First-principles data

Formula & System & Theory & Remark & Highest energy on the proposed pathway, relative to the vapour-phase reactant [eV] \\
\hline
decomposition of surface-bound MoO$_2$Br$_2$ to surface-bound MoO$_2$Br and Br on Mo(110) with 10.7 coadsorbed Si atoms per nm² & lateral cell area: 1.12 nm² & r2SCAN+rVV10//rev-vdW-DF2 & the same calculation in rev-vdW-DF2 missed its lab check on clean surfaces' barriers; no saddle, as the path falls straight to the products; the top lies below the separated reactants or products & -2.91 \\